With AMSET without the carriers' screening of phonons (r2SCAN's bands fitted to HSE06's, with spin-orbit coupling), we obtain for SrSCl (Immm) a mobility of holes at 600 K by AMSET of 1 cm²/(V s), a peak power factor with holes at 600 K by AMSET of 1.6 μW/(cm K²), a Seebeck coefficient with 10¹⁹ holes per cm³ at 600 K by AMSET of 492 μV/K, a peak figure of merit with holes at 600 K for an assumed lattice of 0.09, a mobility of holes at 600 K by AMSET along the second-best axis of 1 cm²/(V s) and a rate at which polar phonons scatter holes in the pure crystal at 600 K of 985.6 per ps.
With AMSET without the carriers' screening of phonons (r2SCAN's bands fitted to HSE06's, with spin-orbit coupling), we obtain for Ga4GeSb2S (I-42m) a mobility of holes at 600 K by AMSET of 90 cm²/(V s), a peak power factor with holes at 600 K by AMSET of 34.8 μW/(cm K²), a Seebeck coefficient with 10¹⁹ holes per cm³ at 600 K by AMSET of 363 μV/K, a peak figure of merit with holes at 600 K for an assumed lattice of 1.00, a mobility of holes at 600 K by AMSET along the second-best axis of 91 cm²/(V s) and a rate at which polar phonons scatter holes in the pure crystal at 600 K of 33.1 per ps.
Calculations on Cu2MgGeTe4 (I-42m) (temperature: 600, carriers: holes, doping: 19) with AMSET, without screening, in r2SCAN with spin-orbit coupling yield a mobility of holes at 600 K by AMSET of 125 cm²/(V s), a Seebeck coefficient with 10¹⁹ holes per cm³ at 600 K by AMSET of 265 μV/K and a peak power factor with holes at 600 K by AMSET of 30.6 μW/(cm K²).
Calculations on ordered Mg0.6Hg0.4Se (I-4m2) with AMSET without the carriers' screening of phonons (r2SCAN's bands fitted to HSE06's, with spin-orbit coupling) yield a mobility of holes at 600 K by AMSET of 4 cm²/(V s), a peak power factor with holes at 600 K by AMSET of 6.4 μW/(cm K²), a Seebeck coefficient with 10¹⁹ holes per cm³ at 600 K by AMSET of 452 μV/K, a peak figure of merit with holes at 600 K for an assumed lattice of 0.29, a mobility of holes at 600 K by AMSET along the second-best axis of 6 cm²/(V s) and a rate at which polar phonons scatter holes in the pure crystal at 600 K of 359.1 per ps.
With AMSET without the carriers' screening of phonons (r2SCAN's bands fitted to HSE06's, with spin-orbit coupling), we obtain for ZnGaAsS (R3m) a mobility of holes at 600 K by AMSET of 57 cm²/(V s), a peak power factor with holes at 600 K by AMSET of 13.0 μW/(cm K²), a Seebeck coefficient with 10¹⁹ holes per cm³ at 600 K by AMSET of 308 μV/K, a peak figure of merit with holes at 600 K for an assumed lattice of 0.43, a mobility of holes at 600 K by AMSET along the second-best axis of 82 cm²/(V s) and a rate at which polar phonons scatter holes in the pure crystal at 600 K of 70.3 per ps.
With AMSET without the carriers' screening of phonons (r2SCAN's bands fitted to HSE06's, with spin-orbit coupling), we obtain for phosphorus nitride imide (PN2H) (P2_12_12_1) a mobility of holes at 600 K by AMSET of 7 cm²/(V s), a peak power factor with holes at 600 K by AMSET of 2.2 μW/(cm K²), a Seebeck coefficient with 10¹⁹ holes per cm³ at 600 K by AMSET of 381 μV/K, a peak figure of merit with holes at 600 K for an assumed lattice of 0.13, a mobility of holes at 600 K by AMSET along the second-best axis of 6 cm²/(V s) and a rate at which polar phonons scatter holes in the pure crystal at 600 K of 159.9 per ps.
With AMSET without the carriers' screening of phonons (r2SCAN's bands fitted to HSE06's, with spin-orbit coupling), we obtain for Al2BiAs (I-42d) a mobility of holes at 600 K by AMSET of 95 cm²/(V s), a Seebeck coefficient with 10¹⁹ holes per cm³ at 600 K by AMSET of 360 μV/K, a peak figure of merit with holes at 600 K for an assumed lattice of 0.91, a mobility of holes at 600 K by AMSET along the second-best axis of 88 cm²/(V s), a rate at which polar phonons scatter holes in the pure crystal at 600 K of 30.9 per ps and a share of polar phonons in the pure crystal's scattering of holes at 600 K of 87 %.
With AMSET without the carriers' screening of phonons (r2SCAN's bands fitted to HSE06's, with spin-orbit coupling), we obtain for CuGaTeS (I2_12_12_1) (temperature: 600, bands: hse06, carriers: holes, doping: 19) a mobility of holes at 600 K by AMSET of 61 cm²/(V s), a mobility of holes at 600 K by AMSET along the second-best axis of 67 cm²/(V s), a share of polar phonons in the pure crystal's scattering of holes at 600 K of 95 %, a rate at which polar phonons scatter holes in the pure crystal at 600 K of 49.6 per ps, a mobility with 10¹⁹ holes per cm³ at 600 K by AMSET of 41 cm²/(V s) and a conductivity with 10¹⁹ holes per cm³ at 600 K by AMSET of 66 S/cm.
Calculations on CdIn2SiAs4 (I-42m) with AMSET without the carriers' screening of phonons (r2SCAN's bands fitted to HSE06's, with spin-orbit coupling) yield a mobility of holes at 600 K by AMSET of 58 cm²/(V s), a peak power factor with holes at 600 K by AMSET of 30.1 μW/(cm K²), a Seebeck coefficient with 10¹⁹ holes per cm³ at 600 K by AMSET of 392 μV/K, a peak figure of merit with holes at 600 K for an assumed lattice of 0.94, a mobility of holes at 600 K by AMSET along the second-best axis of 55 cm²/(V s) and a rate at which polar phonons scatter holes in the pure crystal at 600 K of 51.5 per ps.
Calculations on half-Heusler TaRhSn (temperature: 600, carriers: holes, doping: 19) with AMSET, without screening, in r2SCAN with spin-orbit coupling yield a mobility of holes at 600 K by AMSET of 14 cm²/(V s), a Seebeck coefficient with 10¹⁹ holes per cm³ at 600 K by AMSET of 599 μV/K and a peak power factor with holes at 600 K by AMSET of 84.5 μW/(cm K²).
With AMSET without the carriers' screening of phonons (r2SCAN's bands fitted to HSE06's, with spin-orbit coupling), we obtain for CuMg2GaTe4 (I-42m) a mobility of holes at 600 K by AMSET of 27 cm²/(V s), a peak power factor with holes at 600 K by AMSET of 14.4 μW/(cm K²), a Seebeck coefficient with 10¹⁹ holes per cm³ at 600 K by AMSET of 401 μV/K, a peak figure of merit with holes at 600 K for an assumed lattice of 0.60, a mobility of holes at 600 K by AMSET along the second-best axis of 27 cm²/(V s) and a rate at which polar phonons scatter holes in the pure crystal at 600 K of 84.8 per ps.
Calculations on ZrSnO3 (R-3) with AMSET without the carriers' screening of phonons (r2SCAN's bands fitted to HSE06's, with spin-orbit coupling) yield a mobility of holes at 600 K by AMSET of 14 cm²/(V s), a peak power factor with holes at 600 K by AMSET of 2.0 μW/(cm K²), a Seebeck coefficient with 10¹⁹ holes per cm³ at 600 K by AMSET of 272 μV/K, a peak figure of merit with holes at 600 K for an assumed lattice of 0.11, a mobility of holes at 600 K by AMSET along the second-best axis of 16 cm²/(V s) and a rate at which polar phonons scatter holes in the pure crystal at 600 K of 212.4 per ps.
With AMSET without the carriers' screening of phonons (r2SCAN's bands fitted to HSE06's, with spin-orbit coupling), we obtain for Cu2ZnSiSe2S2 (C2) a mobility of holes at 600 K by AMSET of 13 cm²/(V s), a peak power factor with holes at 600 K by AMSET of 20.1 μW/(cm K²), a Seebeck coefficient with 10¹⁹ holes per cm³ at 600 K by AMSET of 479 μV/K, a peak figure of merit with holes at 600 K for an assumed lattice of 0.67, a mobility of holes at 600 K by AMSET along the second-best axis of 13 cm²/(V s) and a rate at which polar phonons scatter holes in the pure crystal at 600 K of 122.5 per ps.
With AMSET, without screening, in r2SCAN with spin-orbit coupling, we obtain for chalcopyrite CuBS2 (temperature: 600, carriers: holes, doping: 19) a mobility of holes at 600 K by AMSET of 21 cm²/(V s), a Seebeck coefficient with 10¹⁹ holes per cm³ at 600 K by AMSET of 553 μV/K and a peak power factor with holes at 600 K by AMSET of 34.1 μW/(cm K²).
With AMSET without the carriers' screening of phonons (r2SCAN's bands fitted to HSE06's, with spin-orbit coupling), we obtain for Cu2Al2TeS3 (C2) a mobility of holes at 600 K by AMSET of 11 cm²/(V s), a peak power factor with holes at 600 K by AMSET of 15.6 μW/(cm K²), a Seebeck coefficient with 10¹⁹ holes per cm³ at 600 K by AMSET of 509 μV/K, a peak figure of merit with holes at 600 K for an assumed lattice of 0.65, a mobility of holes at 600 K by AMSET along the second-best axis of 11 cm²/(V s) and a rate at which polar phonons scatter holes in the pure crystal at 600 K of 118.4 per ps.
Calculations on Cd2SeS (P3m1) with AMSET without the carriers' screening of phonons (r2SCAN's bands fitted to HSE06's, with spin-orbit coupling) yield a mobility of holes at 600 K by AMSET of 9 cm²/(V s), a peak power factor with holes at 600 K by AMSET of 6.0 μW/(cm K²), a Seebeck coefficient with 10¹⁹ holes per cm³ at 600 K by AMSET of 384 μV/K, a peak figure of merit with holes at 600 K for an assumed lattice of 0.25, a mobility of holes at 600 K by AMSET along the second-best axis of 11 cm²/(V s) and a rate at which polar phonons scatter holes in the pure crystal at 600 K of 212.1 per ps.